Simulation summary

When ZrCu (Pm-3m) is calculated with DFT (LDA), the cell volume per atom is 16.3 Å³ per atom.

We ran rev-vdW-DF2 on cubic BAs (F-43m) and found that its Hill shear modulus is 122.8 GPa and its Hill-averaged Young's modulus is 282.2 GPa. Experimentally, it has a shear modulus of 128 GPa (cubic) and a Young's modulus of 388 GPa (cubic, single crystal).

When ordered Cd₀.₇₅Hg₀.₂₅Se₀.₂₅S₀.₂₅Te₀.₅ (P3m1) is calculated with WC (remark: doubtful: it includes the strain energy of another functional's geometry), the formation energy is -0.36 eV per atom.

We ran DFT-PBEsol on MgSb2TiS6 (R3) and found that its formation energy is -0.80 eV per atom.

We ran DFT-PBE on Ba₂SrSn₃O₉ (Cmmm) and found that its ρ_calc is 6.666 g cm⁻³, its ⟨d_NN⟩ is 2.241 Å, its lattice parameter a is 5.876 Å, its cell parameter along the b axis is 17.61 Å, its lattice constant c is 4.152 Å and its mean distance between the tin site and the 6 closest atoms is 2.077 Å.

When Cd4SeTe3 (R3m) is calculated with DFT-PBE, the ΔE relative to Cm is -1.89 meV per atom.

When Ni3Cu3Sn2 (Amm2) (+1.5% biaxial strain in the (001) plane, other dimensions held) is calculated with optB88-vdW, the density of states within about 0.2 eV of the Fermi energy is 0.532 states/eV per atom.

We ran rev-vdW-DF2 on an isolated sheet of Sb₂Se₂Te (+3% biaxial strain in its plane) and found that its energy relative to the unstrained structure is 13.77 meV per atom and its average in-plane stress (tensile positive) is 2.311 N/m.